Y3Sc2In2N7 (space group Imm2), neutral N vacancy (site 2 of 7), 28-atom cell
functional: r2SCAN
calculated maximum bandgap in the neighbourhood of the Fermi energy: 0.598 eV
calculated highest occupied to lowest unoccupied eigenvalue gap: 0.000 eV

WRh₃ (space group Pmmn)
functional: LDA
remark: doubtful: it includes the strain energy of another functional's geometry
ΔHf: -0.27 eV atom⁻¹

Sc₄GeTe₄ (space group C2/m), (110)-oriented surface, 15.1 Å thin film
functional: MVS
calculated smallest direct gap: 0.590 eV

Nb₄AlC₂As (space group P-6m2), neutral antisite arsenic on the niobium sublattice (site 2 of 2), 32-site supercell, all Δμ = 0 relative to the elemental phases
functional: r2SCAN
ΔEf: 4.12 eV

Ba₂Mg₆Sn₃ (space group P31m), calcium dopant on a magnesium site (7-fold site), sublattice concentration 1/18
functional: PBEsol
density of states within about 0.4 eV of the Fermi energy: 0.396 states/eV per atom

Fe₃Ni₄Al (space group C2/m)
functional: r2SCAN
density of states within about 0.4 eV of the Fermi energy: 0.590 states/eV per atom
spin polarization near the Fermi level: -47.64 %
maximum spin magnetic moment on a single atom: 3.032 μB

Ca₂Pt₂In₃Ga (space group Cm), yttrium dopant on a calcium site (next to 3 Ga, 7 In and 3 Pt), sublattice concentration 1/8
functional: r2SCAN
density of states within about 0.4 eV of the Fermi energy: 0.393 states/eV per atom

HgSnSe (space group P3m1), (11-20)-oriented surface, 6.2 Å thin film
functional: r2SCAN
electron affinity χ: 3.60 eV

LiP (space group P2₁/c), (010)-oriented surface, 9.8 Å thin film
functional: HLE17
WF: 5.08 eV

CdIn₂S₂Se₂ (space group C2), lead dopant on an indium site (site 1 of 2), sublattice concentration 1/10
functional: HSE06
calculated maximum bandgap in the neighbourhood of the Fermi energy: 0.685 eV
calculated highest occupied to lowest unoccupied eigenvalue gap: 0.589 eV
net magnetic moment of the simulation cell (spin only): 1 μB
maximum spin magnetic moment on a single atom: 0.180 μB
experiment: undoped CdIn2S2Se2 (phase not stated): band gap = 1.95 eV (298 K)

GdCu (space group Pm-3m), (110)-oriented surface, 12.2 Å thin film
functional: HSEsol
calculated band gap Eg: 0.00 eV

Sn2O3 (space group R-3)
functional: PBEsol
calculated band gap Eg: 2.38 eV

SrMoNiP₂ (space group I-4m2), neutral interstitial carbon, 25-atom supercell
functional: PBEsol
density of states within about 0.4 eV of the Fermi energy: 0.469 states/eV per atom

NaBaSrO₆I (space group F-43m)
functional: PBEsol
remark: doubtful
⟨dNN⟩: 2.150 angstrom

alpha-FeSi₂
functional: BEEF-vdW
density of states within about 0.4 eV of the Fermi energy: 0.429 states/eV per atom

ScAuSn, (10-10) surface slab, about 8 Å thick, orientation given in the ordered crystal's axes, with silver in place of the outermost gold
functional: mBEEF
density of states within about 0.2 eV of the Fermi energy: 0.619 states/eV per atom